Calculated properties

## InPd14Mg (P4/mmm, tetragonal), neutral missing palladium atom (site 2 of 5), 32 atoms per supercell
GAM results
density of states within about 0.4 eV of the Fermi level: 1.133 states/eV per atom

## Pd2Pt9Co (P4/mmm, tetragonal), nickel at the cobalt position, 1/4 substitution
vdW-DF2 results
remark: not the ground state
density of states within about 0.4 eV of the Fermi level: 1.436 states/eV per atom
spin polarisation near the Fermi level: -12.37 %
largest spin moment on one atom: 1.934 μB

## AlAu4Mg2Sr (R-3m, rhombohedral), neutral aluminum self-interstitial, 32 atoms per supercell
BEEF-vdW results
density of states within about 0.4 eV of the Fermi level: 0.345 states/eV per atom

## ZrHfCS (P-6m2, hexagonal), neutral missing sulfur atom (next to 6 Zr), 32 atoms per supercell
optB88-vdW results
density of states within about 0.4 eV of the Fermi level: 0.275 states/eV per atom

## Mg2PdAu8 (C2/m)
mBEEF results
density of states within about 0.4 eV of the Fermi level: 0.272 states/eV per atom

## Cu3Ti4O12 (Im-3, cubic), tungsten at the titanium position, 1/8 substitution
SOGGA11 results
density of states within about 0.4 eV of the Fermi level: 0.377 states/eV per atom

## AlIn2Te4 (I-42m, tetragonal), neutral missing tellurium atom, 28 atoms per supercell
r²SCAN+rVV10+SOC results
density of states within about 0.4 eV of the Fermi level: 0.235 states/eV per atom

## plutonium ditelluride (PuTe2) (P4/nmm, tetragonal), neutral missing tellurium atom (5-fold site), 24 atoms per supercell
GGA-PBEsol results
density of states within about 0.4 eV of the Fermi level: 2.325 states/eV per atom
spin polarisation near the Fermi level: 94.21 %
net spin moment of the cell: 42.37 μB
largest spin moment on one atom: 5.098 μB

## L12 Cu3Au (Pm-3m, cubic), iron at the gold position, 1/8 substitution
r²SCAN results
density of states within about 0.4 eV of the Fermi level: 0.339 states/eV per atom
spin polarisation near the Fermi level: -17.47 %
largest spin moment on one atom: 3.021 μB

## Cu7Ge (Fm-3m, cubic), antimony at the germanium position, 1/4 substitution
MS1 results
remark: doubtful
density of states within about 0.4 eV of the Fermi level: 0.311 states/eV per atom

## CoAl11 (P-3m1)
r²SCAN results
density of states within about 0.4 eV of the Fermi level: 0.419 states/eV per atom
spin polarisation near the Fermi level: -12.87 %
largest spin moment on one atom: 1.067 μB

## HfZrCSb (P-3m1), neutral C interstitial, 32-atom cell
r²SCAN+SOC results
density of states within about 0.4 eV of the Fermi level: 0.424 states/eV per atom

## In2AgAu7Sb2 (C2/m, monoclinic), phosphorus at the antimony position, 1/4 substitution
GGA-PBEsol results
density of states within about 0.4 eV of the Fermi level: 0.378 states/eV per atom

## ordered Zr3NiSi2.5Ge0.5 (P1, triclinic), short dopant–dopant distance
r²SCAN results
density of states within about 0.4 eV of the Fermi level: 0.461 states/eV per atom

## Pd6CoSb (P4/mmm, tetragonal)
r²SCAN results
remark: doubtful: the run may have ended in a false, metastable or unconverged electronic or spin state
density of states within about 0.4 eV of the Fermi level: 0.963 states/eV per atom
spin polarisation near the Fermi level: -49.50 %

## Pt12WMg3 (P4/mmm, tetragonal), tin at the magnesium position (site 1 of 2), 1/6 substitution
HSE results
density of states within about 0.4 eV of the Fermi level: 0.477 states/eV per atom

## GaTi2C (R3m, rhombohedral), silicon at the carbon position, 1/7 substitution
optPBE-vdW results
density of states within about 0.4 eV of the Fermi level: 0.473 states/eV per atom

## fcc iridium, substitutional silver impurity, dopant: Ag, 6.25%
LDA results
density of states within about 0.4 eV of the Fermi level: 0.970 states/eV per atom

## VCl3 (P-31m), neutral Cl vacancy, 24-atom cell
rVV10 results
density of states within about 0.4 eV of the Fermi level: 0.610 states/eV per atom
spin polarisation near the Fermi level: 99.58 %
net spin moment of the cell: 13 μB
largest spin moment on one atom: 1.907 μB

## PtIn2 (Fm-3m)
N12 results
density of states within about 0.4 eV of the Fermi level: 0.384 states/eV per atom

## FeCoHfSi2 (I-4m2), neutral Si-on-Co antisite, 25-atom cell
HSE results
density of states within about 0.4 eV of the Fermi level: 0.299 states/eV per atom

## SnCu3 (P63/mmc, hexagonal), beryllium at the tin position, 1/6 substitution
mBEEF results
density of states within about 0.4 eV of the Fermi level: 0.279 states/eV per atom

## Zr3N2 (R-3c, rhombohedral)
GGA-PBEsol results
density of states within about 0.4 eV of the Fermi level: 0.489 states/eV per atom

## RuMoNb2 (Fm-3m, cubic)
OFR2 results
density of states within about 0.4 eV of the Fermi level: 0.508 states/eV per atom